{"compound": "Cd2SnGeP4", "space_group": "I-4", "method": "DFT-r2SCAN", "volume [Å3/atom]": 24.0}
{"compound": "GaAlPSb", "space_group": "Pmm2", "method": "DFT-r2SCAN", "effective mass of electrons [mₑ]": 0.16}